a-Hf2Si2O5N2, reaction Si-O + NH3 → Si-NH2 + H-O of one molecule with one Si-O bond, at one 1.61 Å bond picked for a low product, with the attacked Si bonded to 3 O and 1 N, and the leaving O to 1 Si and 1 Hf at an angle of 97° to the bond, in the product / r2SCAN+rVV10 (remark: a learned potential made the glass; other bonds change too) / r(Si_attacked–O_leaving): 3.91 angstrom / Si···N separation of the attacked centre and the guest molecule's N: 1.72 angstrom / N–H distance (N from the molecule, H the transferred atom): 2.67 angstrom / distance between the leaving O and the transferred H: 1.01 angstrom
a-Zn2SiO4, reaction Si-O + H2 → Si-H + H-O of one molecule with one Si-O bond, at one 1.65 Å bond picked for a low product, with the attacked Si bonded to 4 O, and the leaving O to 1 Si and 2 Zn at angles of 91° and 111° to the bond, in the product / r2SCAN+rVV10 (remark: a learned potential made the glass; other bonds change too; reducing the cations instead may be far more favourable) / r(Si_attacked–O_leaving): 3.15 angstrom / interatomic distance from the attacked Si center to the attacking H of the reacting molecule: 1.46 angstrom / internuclear distance r between the attacking and transferred H atoms of the molecule: 2.09 angstrom / distance between the leaving O and the transferred H: 0.98 angstrom